First-principles data

Q: What does r²SCAN with half a core hole give for an O atom (of a hydroxyl; neighbours In at 2.20 Å (which has 5 O), In at 2.21 Å (6 O), In at 2.38 Å (6 O); H at 1.009 Å; 1.01 Å from the defect) at interstitial H (charge +1; as a hydroxyl; nearest metals In at 2.6 Å, In at 2.6 Å, In at 2.8 Å, In at 2.9 Å and In at 3.1 Å) in non-crystalline In–Ga–Zn oxide with [In]:[Ga]:[Zn] = 3:1:1 (remark: such values missed their lab check; a learned potential made the glass)?
A: The shift of the onset of the O K-edge absorption (relative to the same atom without the defect) is 1.93 eV and the shift of the centroid of the O K-edge absorption (relative to the same atom without the defect) is 1.68 eV.

Task: estimate the LAK with a full core hole on r²SCAN geometries result for an O atom (of a hydroxyl; neighbours In at 2.14 Å (which has 5 O), In at 2.16 Å (5 O), Zn at 2.26 Å (5 O); H at 0.984 Å; 0.98 Å from the defect) at interstitial H (charge +1; as a hydroxyl; nearest metals In at 2.6 Å, Zn at 2.6 Å, Ga at 2.7 Å, In at 2.8 Å and Zn at 2.8 Å) in low-density a-InGaZnO4 (ρ = 5.24 g/cm³) (remark: such values missed their lab check; a learned potential made the glass).
Answer: shift of the onset of the O K-edge absorption (relative to the same atom without the defect) 2.60 eV and shift of the centroid of the O K-edge absorption (relative to the same atom without the defect) 0.87 eV